First-principles data

Task: estimate the DFT-LDA result for a sheet of InGa2TeSe2 (+3% uniaxial strain in its plane, at right angles to a shortest lattice vector) (remark: doubtful).
Answer: IP 5.23 eV

Task: estimate the DFT-LDA result for a sheet of Sn2SeTe (+1% biaxial strain in its plane).
Answer: IP 4.67 eV

Task: estimate the DFT-LDA result for a sheet of Pb2SSe (-0.8% biaxial strain in its plane) (remark: doubtful).
Answer: IP 4.35 eV

Q: What does DFT-LDA give for a sheet of GaB3N2P2 (+1% uniaxial strain in its plane, at right angles to a shortest lattice vector) (remark: doubtful)?
A: The IP is 5.38 eV.

Task: estimate the rSCAN result for a sheet of In3GaTe4 (+1.5% uniaxial strain along a shortest lattice vector, other dimensions held).
Answer: IP 5.65 eV

Task: estimate the HSEsol result for a sheet of InCl3.
Answer: IP 9.17 eV

Task: estimate the DFT (PBEsol) result for a sheet of cadmium iodide.
Answer: IP 6.29 eV

Q: What does PBEsol+U give for a sheet of CeNI?
A: The IP is 6.00 eV.

Task: estimate the rSCAN result for a sheet of tin disulfide.
Answer: IP 7.18 eV

Q: What does MS2 give for a sheet of zinc iodide?
A: The IP is 6.32 eV.

Q: What does r2SCAN+D3(BJ) give for a sheet of indium monotelluride (on the lattice of InSe)?
A: The IP is 5.15 eV.

Task: estimate the DFT (r2SCAN) result for a sheet of GST124 (+2% uniaxial strain along a shortest lattice vector) (remark: doubtful).
Answer: IP 5.20 eV